Computed values

Sr₂MgAl [Fm3̄m, cubic] by r²SCAN => formation energy from the elements -0.09 eV atom⁻¹
Ca₄MgAu₅ [P4/mmm, tetragonal] by r²SCAN => formation energy from the elements -0.77 eV atom⁻¹
MgBi2 [Cmcm] by r2SCAN+rVV10 => formation energy from the elements -0.02 eV atom⁻¹
SrGaBi [Pnma, orthorhombic] by r2SCAN+rVV10 => formation energy from the elements -0.66 eV atom⁻¹
BaCuTiS3 [Cmcm] by r²SCAN => formation energy from the elements -1.59 eV atom⁻¹
SrRhSbO₆ [P312, trigonal] by r²SCAN => formation energy from the elements -1.67 eV atom⁻¹
L10 MnPd [P4/mmm, tetragonal] by r²SCAN => formation energy from the elements -0.55 eV atom⁻¹
LaTiNbGe₂ [I4̄m2, tetragonal] by r²SCAN => formation energy from the elements -0.71 eV atom⁻¹
La₂SeF₄ [P4₂/mnm, tetragonal] by r²SCAN => formation energy from the elements -3.98 eV atom⁻¹
Pd₅AgZn₆ [Cmmm, orthorhombic] by r²SCAN => formation energy from the elements -0.49 eV atom⁻¹
CeCo2Ga8 [Pbam] by r²SCAN => formation energy from the elements -0.36 eV atom⁻¹
Tl₂UPu₂S₆ [C2/m, monoclinic] by r2SCAN+rVV10 => formation energy from the elements -1.56 eV atom⁻¹
TaNb₂Pd [P4mm, tetragonal] by r²SCAN => formation energy from the elements -0.12 eV atom⁻¹
UPu2HfN4 [P2/m] by r²SCAN => formation energy from the elements -1.71 eV atom⁻¹
Fe4Te3Se [C2] by r2SCAN+rVV10 => formation energy from the elements -0.17 eV atom⁻¹
Mg₄Pd₂Zn [P4/mmm, tetragonal] by r²SCAN => formation energy from the elements -0.40 eV atom⁻¹
CsScV2O7 [C2] by r²SCAN => formation energy from the elements -2.83 eV atom⁻¹
C₁₂H₁₆INO₂S [P2₁, monoclinic] by r2SCAN+rVV10 => formation energy from the elements -0.17 eV atom⁻¹
RbSr2PuBr8 [P2/m] by r2SCAN+rVV10 => formation energy from the elements -2.13 eV atom⁻¹
ordered Hf₁.₅Ti₀.₅InC [P3m1, trigonal] by r²SCAN => formation energy from the elements -0.80 eV atom⁻¹
Ba3PdIn3 [C2/m] by r²SCAN => formation energy from the elements -0.58 eV atom⁻¹
LaPd₂Cu [Pnma, orthorhombic] by r²SCAN => formation energy from the elements -0.64 eV atom⁻¹
AcCoPaO₅ [C2/c, monoclinic] by r2SCAN+U => formation energy from the elements -3.21 eV atom⁻¹
SO₂ClF [Pca2₁, orthorhombic] by r2SCAN+rVV10 => formation energy from the elements -1.27 eV atom⁻¹